Simulation summary

r2SCAN + spin-orbit coupling gives Tl₃GeTe₃ (space group No. 2) a valence spin splitting of 0.00 meV, a valence spin splitting coefficient α of 0.00 eV Å, a conduction spin splitting of 0.00 meV and a conduction spin splitting coefficient α of 0.00 eV Å.
r2SCAN + spin-orbit coupling predicts that NaAgO (space group I4/mmm) has a valence spin splitting of 0.00 meV, a valence spin splitting coefficient α of 0.00 eV Å, a conduction spin splitting of 0.00 meV and a conduction spin splitting coefficient α of 0.00 eV Å.
r2SCAN + spin-orbit coupling gives Zn₂InGaO₅ (space group No. 8) a valence spin splitting of 9 meV and a conduction spin splitting of 0.00 meV.
r2SCAN + spin-orbit coupling gives FrPtIO₆ (space group No. 149) a valence spin splitting of 130 meV and a conduction spin splitting of 160 meV.
r2SCAN + spin-orbit coupling predicts that Li₂GeAs₂ (space group No. 14) has a valence spin splitting of 0.00 meV, a valence spin splitting coefficient α of 0.00 eV Å, a conduction spin splitting of 0.00 meV and a conduction spin splitting coefficient α of 0.00 eV Å.
r2SCAN + spin-orbit coupling gives strontium bromide iodide (space group No. 12) a valence spin splitting of 0.00 meV, a valence spin splitting coefficient α of 0.00 eV Å, a conduction spin splitting of 0.00 meV and a conduction spin splitting coefficient α of 0.00 eV Å.
r2SCAN + spin-orbit coupling gives Ca₂AsI (space group No. 166) a valence spin splitting of 0.00 meV, a valence spin splitting coefficient α of 0.00 eV Å, a conduction spin splitting of 0.00 meV and a conduction spin splitting coefficient α of 0.00 eV Å.
r2SCAN + spin-orbit coupling predicts that RaPoO₃ (space group No. 11) has a valence spin splitting of 0.00 meV, a valence spin splitting coefficient α of 0.00 eV Å, a conduction spin splitting of 0.00 meV and a conduction spin splitting coefficient α of 0.00 eV Å.
r2SCAN + spin-orbit coupling predicts that C₁₃H₁₂ClN₃O₃S (space group No. 2) has a valence spin splitting of 0.00 meV, a valence spin splitting coefficient α of 0.00 eV Å, a conduction spin splitting of 0.00 meV and a conduction spin splitting coefficient α of 0.00 eV Å.
r2SCAN + spin-orbit coupling gives BaNb₂O₃(PO₄)₂ (space group No. 166) a valence spin splitting of 0.00 meV, a valence spin splitting coefficient α of 0.00 eV Å, a conduction spin splitting of 0.00 meV and a conduction spin splitting coefficient α of 0.00 eV Å.
r2SCAN + spin-orbit coupling predicts that C12H8ClN3OS (space group P-1) has a valence spin splitting of 0.00 meV, a valence spin splitting coefficient α of 0.00 eV Å, a conduction spin splitting of 0.00 meV and a conduction spin splitting coefficient α of 0.00 eV Å.
r2SCAN + spin-orbit coupling predicts that C₁₂H₁₃BrO₃ (space group No. 4) has a valence spin splitting of 10 meV, a valence spin splitting coefficient α of 0.13 eV Å and a conduction spin splitting of 1 meV.
r2SCAN + spin-orbit coupling gives WTeO₆ (space group No. 148) a valence spin splitting of 0.00 meV, a valence spin splitting coefficient α of 0.00 eV Å, a conduction spin splitting of 0.00 meV and a conduction spin splitting coefficient α of 0.00 eV Å.
r2SCAN + spin-orbit coupling predicts that Mg2AlO2(BO3) (space group Pbam) has a valence spin splitting of 0.00 meV, a valence spin splitting coefficient α of 0.00 eV Å, a conduction spin splitting of 0.00 meV and a conduction spin splitting coefficient α of 0.00 eV Å.
r2SCAN + spin-orbit coupling gives Na₂CuAlP₂ (space group No. 72) a valence spin splitting of 0.00 meV, a valence spin splitting coefficient α of 0.00 eV Å, a conduction spin splitting of 0.00 meV and a conduction spin splitting coefficient α of 0.00 eV Å.
r2SCAN + spin-orbit coupling gives MgH₂F₆ (space group No. 15) a valence spin splitting of 0.00 meV, a valence spin splitting coefficient α of 0.00 eV Å, a conduction spin splitting of 0.00 meV and a conduction spin splitting coefficient α of 0.00 eV Å.
r2SCAN + spin-orbit coupling gives RbTaSiS5 (space group P-1) a valence spin splitting of 0.00 meV, a valence spin splitting coefficient α of 0.00 eV Å, a conduction spin splitting of 0.00 meV and a conduction spin splitting coefficient α of 0.00 eV Å.
r2SCAN + spin-orbit coupling predicts that Bi₃PoCl₇ (space group No. 156) has a valence spin splitting of 290 meV, a conduction spin splitting of 10 meV and a conduction spin splitting coefficient α of 0.28 eV Å.
r2SCAN + spin-orbit coupling gives ordered Mg₀.₅Hg₀.₅S (space group No. 8) a valence spin splitting of 15 meV, a valence spin splitting coefficient α of 0.49 eV Å, a conduction spin splitting of 0.00 meV and a conduction spin splitting coefficient α of 0.09 eV Å.
r2SCAN + spin-orbit coupling gives bismuth sulfate (space group No. 15) a valence spin splitting of 0.00 meV, a valence spin splitting coefficient α of 0.00 eV Å, a conduction spin splitting of 0.00 meV and a conduction spin splitting coefficient α of 0.00 eV Å.
r2SCAN + spin-orbit coupling predicts that NaAgCl₂ (space group No. 166) has a valence spin splitting of 0.00 meV, a valence spin splitting coefficient α of 0.00 eV Å, a conduction spin splitting of 0.00 meV and a conduction spin splitting coefficient α of 0.00 eV Å.
r2SCAN + spin-orbit coupling predicts that LaInWO₆ (space group No. 163) has a valence spin splitting of 0.00 meV, a valence spin splitting coefficient α of 0.00 eV Å, a conduction spin splitting of 0.00 meV and a conduction spin splitting coefficient α of 0.00 eV Å.
r2SCAN + spin-orbit coupling predicts that CaBeZr₂N₄ (space group No. 63) has a valence spin splitting of 0.00 meV, a valence spin splitting coefficient α of 0.00 eV Å, a conduction spin splitting of 0.00 meV and a conduction spin splitting coefficient α of 0.00 eV Å.
r2SCAN + spin-orbit coupling predicts that Na2PbZnF8 (space group Cmmm) has a valence spin splitting of 0.00 meV, a valence spin splitting coefficient α of 0.00 eV Å, a conduction spin splitting of 0.00 meV and a conduction spin splitting coefficient α of 0.00 eV Å.
r2SCAN + spin-orbit coupling gives Rb2ZnBr4 (space group P21/c) a valence spin splitting of 0.00 meV, a valence spin splitting coefficient α of 0.00 eV Å, a conduction spin splitting of 0.00 meV and a conduction spin splitting coefficient α of 0.00 eV Å.
r2SCAN + spin-orbit coupling gives Rb₂Ge₂S₅ (space group No. 15) a valence spin splitting of 0.00 meV, a valence spin splitting coefficient α of 0.00 eV Å, a conduction spin splitting of 0.00 meV and a conduction spin splitting coefficient α of 0.00 eV Å.
r2SCAN + spin-orbit coupling predicts that YOAt (space group No. 129) has a valence spin splitting of 0.00 meV, a valence spin splitting coefficient α of 0.00 eV Å, a conduction spin splitting of 0.00 meV and a conduction spin splitting coefficient α of 0.00 eV Å.
r2SCAN + spin-orbit coupling predicts that C₁₀H₁₃BiI₂O₂ (space group No. 15) has a valence spin splitting of 0.00 meV, a valence spin splitting coefficient α of 0.00 eV Å, a conduction spin splitting of 0.00 meV and a conduction spin splitting coefficient α of 0.00 eV Å.
r2SCAN + spin-orbit coupling gives C₁₆H₁₂N₆O₂ (space group No. 14) a valence spin splitting of 0.00 meV, a valence spin splitting coefficient α of 0.00 eV Å, a conduction spin splitting of 0.00 meV and a conduction spin splitting coefficient α of 0.00 eV Å.
r2SCAN + spin-orbit coupling gives Zn₂GaPN₄ (space group No. 82) a valence spin splitting of 12 meV and a conduction spin splitting of 0.00 meV.
r2SCAN + spin-orbit coupling predicts that γ-selenium dioxide (space group No. 26) has a valence spin splitting of 5 meV and a conduction spin splitting of 9 meV.
r2SCAN + spin-orbit coupling gives ZnSn(BO₃)₂ (space group No. 148) a valence spin splitting of 0.00 meV, a valence spin splitting coefficient α of 0.00 eV Å, a conduction spin splitting of 0.00 meV and a conduction spin splitting coefficient α of 0.00 eV Å.